Calculated properties

gas-phase reaction Ta(OH)4 → Ta(OH)3 + OH | a collision-limit estimate on CCSD(T)//PBE0-D3(BJ) (remark: not checked against measurements) | upper-bound log10 k(p→∞) at 200 °C, with k in s⁻¹ -29.2 | upper-bound log10 k(p→∞) at 300 °C, with k in s⁻¹ -21.1 | upper-bound log10 k(p→∞) at 400 °C, with k in s⁻¹ -15.4
gas-phase reaction [La(SiH3)3]2 → 2 La(SiH3)3 | a collision-limit estimate on ωB97M(2)//PBE0-D3(BJ) (remark: not checked against measurements; a species has a lower, rearranged form) | upper-bound log10 k(p→∞) at 200 °C, with k in s⁻¹ -14.2 | upper-bound log10 k(p→∞) at 300 °C, with k in s⁻¹ -7.5 | upper-bound log10 k(p→∞) at 400 °C, with k in s⁻¹ -2.8
the gas-phase reaction SiMe3(SMe) → SiMe3 + SMe | a collision-limit estimate on PBE0-D3(BJ) (remark: not checked against measurements) | upper-bound log10 k(p→∞) at 200 °C, with k in s⁻¹ -21.4 | upper-bound log10 k(p→∞) at 300 °C, with k in s⁻¹ -14.5 | upper-bound log10 k(p→∞) at 400 °C, with k in s⁻¹ -9.6
gas-phase reaction Zn(EtCp)2 → Zn(EtCp) + EtCp | a collision-limit estimate on ωB97M-V//PBE0-D3(BJ) (remark: not checked against measurements) | upper-bound log10 k(p→∞) at 200 °C, with k in s⁻¹ -6.6 | upper-bound log10 k(p→∞) at 300 °C, with k in s⁻¹ -1.8 | upper-bound log10 k(p→∞) at 400 °C, with k in s⁻¹ 1.5
gas-phase reaction PMe3 → PMe2 + Me | a collision-limit estimate on r²SCAN-D4//PBE0-D3(BJ) (remark: not checked against measurements) | upper-bound log10 k(p→∞) at 200 °C, with k in s⁻¹ -12.0 | upper-bound log10 k(p→∞) at 300 °C, with k in s⁻¹ -6.6 | upper-bound log10 k(p→∞) at 400 °C, with k in s⁻¹ -2.8
gas-phase reaction Te(NiPr2)2 → Te(NiPr2) + NiPr2 | a collision-limit estimate on ωB97M-V//PBE0-D3(BJ) (remark: not checked against measurements) | upper-bound log10 k(p→∞) at 200 °C, with k in s⁻¹ 2.7 | upper-bound log10 k(p→∞) at 300 °C, with k in s⁻¹ 5.8 | upper-bound log10 k(p→∞) at 400 °C, with k in s⁻¹ 8.0
gas-phase reaction [Ge(OH)2]2 → 2 Ge(OH)2 | a collision-limit estimate on ωB97M(2)//PBE0-D3(BJ) (remark: not checked against measurements) | upper-bound log10 k(p→∞) at 200 °C, with k in s⁻¹ 8.8 | upper-bound log10 k(p→∞) at 300 °C, with k in s⁻¹ 10.4 | upper-bound log10 k(p→∞) at 400 °C, with k in s⁻¹ 11.6
gas-phase reaction AlH3(PMe3) → AlH3 + PMe3 | a collision-limit estimate on ωB97M-V//PBE0-D3(BJ) (remark: not checked against measurements) | upper-bound log10 k(p→∞) at 200 °C, with k in s⁻¹ 5.4 | upper-bound log10 k(p→∞) at 300 °C, with k in s⁻¹ 7.4 | upper-bound log10 k(p→∞) at 400 °C, with k in s⁻¹ 8.8
the gas-phase reaction Re(CF3)(CO)5 → Re(CO)5 + CF3 | a collision-limit estimate on ωB97M(2)//PBE0-D3(BJ) (remark: not checked against measurements) | upper-bound log10 k(p→∞) at 200 °C, with k in s⁻¹ -14.4 | upper-bound log10 k(p→∞) at 300 °C, with k in s⁻¹ -8.6 | upper-bound log10 k(p→∞) at 400 °C, with k in s⁻¹ -4.6
the gas-phase reaction PH2Et → PH2 + Et | a collision-limit estimate on CCSD(T)//PBE0-D3(BJ) (remark: not checked against measurements) | upper-bound log10 k(p→∞) at 200 °C, with k in s⁻¹ -12.5 | upper-bound log10 k(p→∞) at 300 °C, with k in s⁻¹ -6.9 | upper-bound log10 k(p→∞) at 400 °C, with k in s⁻¹ -3.1
gas-phase reaction AlEt2Cl → AlEt2 + Cl | a collision-limit estimate on CCSD(T)//PBE0-D3(BJ) (remark: not checked against measurements) | upper-bound log10 k(p→∞) at 200 °C, with k in s⁻¹ -39.4 | upper-bound log10 k(p→∞) at 300 °C, with k in s⁻¹ -29.6 | upper-bound log10 k(p→∞) at 400 °C, with k in s⁻¹ -22.7
gas-phase reaction TaHCl4 → TaCl4 + H | a collision-limit estimate on CCSD(T)//PBE0-D3(BJ) (remark: not checked against measurements) | upper-bound log10 k(p→∞) at 200 °C, with k in s⁻¹ -10.6 | upper-bound log10 k(p→∞) at 300 °C, with k in s⁻¹ -5.8 | upper-bound log10 k(p→∞) at 400 °C, with k in s⁻¹ -2.5
the gas-phase reaction Si(CH2SiMe3)Cl3 → SiCl3 + CH2SiMe3 | a collision-limit estimate on r²SCAN-D4//PBE0-D3(BJ) (remark: not checked against measurements) | upper-bound log10 k(p→∞) at 200 °C, with k in s⁻¹ -19.6 | upper-bound log10 k(p→∞) at 300 °C, with k in s⁻¹ -12.5 | upper-bound log10 k(p→∞) at 400 °C, with k in s⁻¹ -7.6
gas-phase reaction [Zn(SiH3)2]2 → 2 Zn(SiH3)2 | a collision-limit estimate on ωB97M(2)//PBE0-D3(BJ) (remark: not checked against measurements; at the collision or kT/h limit) | upper-bound log10 k(p→∞) at 300 °C, with k in s⁻¹ 13.1 | upper-bound log10 k(p→∞) at 400 °C, with k in s⁻¹ 13.1
gas-phase reaction Ir(C5Me5)(CO)2 → Ir(C5Me5)(CO) + CO | a collision-limit estimate on ωB97M-V//PBE0-D3(BJ) (remark: not checked against measurements; a ground state's spin is unsure) | upper-bound log10 k(p→∞) at 200 °C, with k in s⁻¹ -10.2 | upper-bound log10 k(p→∞) at 300 °C, with k in s⁻¹ -5.1 | upper-bound log10 k(p→∞) at 400 °C, with k in s⁻¹ -1.5
gas-phase reaction CaEt2 → CaEt + Et | a collision-limit estimate on ωB97M-V//PBE0-D3(BJ) (remark: not checked against measurements) | upper-bound log10 k(p→∞) at 200 °C, with k in s⁻¹ -2.4 | upper-bound log10 k(p→∞) at 300 °C, with k in s⁻¹ 1.3 | upper-bound log10 k(p→∞) at 400 °C, with k in s⁻¹ 3.9